| Compound | Space group | Theory | Result |
|---|---|---|---|
| Cu3VSe2S2 | Cmm2 | r²SCAN | calculated density 4.68 g/cm^3; signed distance to the hull of all other phases (positive above) -2 meV/atom; cohesive energy Ec 4.06 eV atom⁻¹ |
| Sc2Hf3Ti7N12 | P-3m1 | r²SCAN | calculated density 7.57 g/cm^3; signed distance to the hull of all other phases (positive above) 36 meV/atom; cohesive energy Ec 6.85 eV atom⁻¹; electronic DOS g(EF) 0.33 per eV per atom |